Computed values

| Crystal | Case | Method | Nuclear quadrupole coupling constant (NQCC) of gallium-69 [MHz] | N↑ − N↓ in the atom's Voronoi cell [electrons] |
|---|---|---|---|---|
| α-gallium mononitride | Mn_Ga-Hᵢ, charge +1, spin 2, about Cs symmetry, nucleus: Ga with 4 N at 1.92 to 1.99 Å, 2.78 Å from the atom with the most spin | r2SCAN on HSE06 geometries | 18.2 | 0.005 |